Mg2ZnCu3 in R-3m
functional: DFT-PBE
formation energy: -0.2 eV/atom

In4GaPAs4 in I4mm
functional: PET-OMat-S (machine-learned potential)
lowest optical phonon frequency at Γ (imaginary shown as negative): -60.03 cm-1

Cd3ZnSeTe3 in R3m, at a pressure of 1.5 GPa
functional: DFT-HSE06
computed lowest direct bandgap: 1.294 eV

FeRu in Pm-3m
functional: PET-OMat-S (machine-learned potential)
remark: not the ground state; without LO-TO splitting
ω_max(Γ): 201 cm-1

MgGa2S4 (magnesium gallium sulfide) in Cccm
functional: PET-OMat-S (machine-learned potential)
formation energy: -0.8 eV/atom

LiBS2 (lithium metathioborate) in R3m, at a pressure of 2 GPa
functional: DFT-PBE
electron effective mass: 0.46 m_e

Ge3Si3N8 in P-6, +1.5% biaxial strain in the (0001) plane
functional: DFT-PBEsol
electron effective mass: 0.36 m_e

MgSnZn2O4 in C2/m
functional: SevenNet-l3i5 (machine-learned potential)
K_0: 94 GPa

Sr2HfZrO6 in P4/mmm
functional: DFT-PBEsol
computed lowest direct bandgap: 3.656 eV

HfRu2NiSi4 in Pm
functional: PET-OMat-S (machine-learned potential)
formation energy: -0.4 eV/atom

MgSnO2 in Imma, Imm2 ordered phase
functional: DFT-PBE
density: 4.024 g/cm³
avg. NN distance r_NN: 2.065 Å

VSnSe4 in P2/m
functional: r²SCAN+rVV10
D(E) averaged from about 0.2 eV below to about 0.2 eV above E_F: 0.543 states/eV per atom
spin polarization near E_F: 56.66 %
largest local magnetic moment (spin contribution): 1.388 μB

Cu2NiSn in Pmmn, +3% (001) biaxial strain
functional: DFT-PBE
D(E) averaged from about 0.2 eV below to about 0.2 eV above E_F: 0.470 states/eV per atom
strain-induced change in total energy: 11.82 meV/atom
mean in-plane stress σ_∥ (positive = tensile): 4.090 GPa

LaYPt4Si4 in Cmmm, under uniaxial strain of -0.5% in the [100] direction
functional: DFT-r2SCAN
volume: 18 Å³ per atom

ScGaAl2N4 in Cm, +0.8% biaxial strain in the (010) plane
functional: MACE-MPA-0 (machine-learned potential)
volume: 12 Å³ per atom

PtCu2O4 in I41/a
functional: DFT (LDA)
D(E) averaged from about 0.4 eV below to about 0.4 eV above E_F: 0.494 states/eV per atom